Calculated properties

With rev-vdW-DF2, we obtain for the band of the Si-P stretch of PH2 bonded to Si (mixed with the motion of the slab's own bonds; one mode per cell) at the reacting site after the step PH3(g) → PH2* + H* (at two bonded surface atoms (bare Si and bare Si)) on H-terminated Si(110) (apart from the reaction site) (supercell cross-section 1.3 nm²) (remark: not checked against measurements; the product may have lower forms) an absolute IR intensity A per cell (E-field perpendicular to the surface) of 1.6 km/mol. With PBEsol, we obtain for the band of the Si-N stretch of NH2 bonded to Si (mixed with the motion of the slab's own bonds; one mode per cell) at the reacting site after the step N-H* + Hf(NEtMe)4 → N-Hf(NEtMe)3* + HNEtMe on α-cristobalite SiO2(101) slab bearing 4.9 NH2 per square nanometer of surface (supercell cross-section 1.6 nm²) (remark: not checked against measurements; one of several forms of this termination; the product may have lower forms; rough, from few k-points) an integrated IR absorption intensity per cell, summed over both in-plane polarisations of 40 km/mol. With r²SCAN+rVV10, we obtain for the band of the antisymmetric Si-N stretch of NH bonded to two Si (one mode per cell) at the reacting site before the step N-H* + MoCl5 → N-MoCl4* + HCl on β-Si3N4(0001) with 6.0 NH2 and 6.0 NH per nm² (1.5 nm² cell) (remark: not checked against measurements; less sure, as it couples to atoms that were held) an absolute IR intensity A per cell (E-field perpendicular to the surface) of 2.7 km/mol. With PBEsol, we obtain for the band of the Mo-O stretch of O bonded to two Al and Mo (mixed with the skeletal bend at Al bonded to six O; one mode per cell) at the reacting site after the step O-H* + MoOCl4 → O-MoOCl3* + HCl on hydroxylated α-Al2O3(0001), with 15.3 bridging OH per nm² (1.4 nm² cell) (remark: not checked against measurements; the product may have lower forms; less sure, as it couples to atoms that were held) an absolute IR intensity A per cell (E-field perpendicular to the surface) of 89 km/mol.